Q: What does DFT-r2SCAN give for Sm4ThCo2B6 (space group R-3m, no. 166)?
A: The bulk modulus is 104 GPa.